[rSCAN] Mn2Au3 in I4/mmm: net magnetic moment μ = 1.72 μB per atom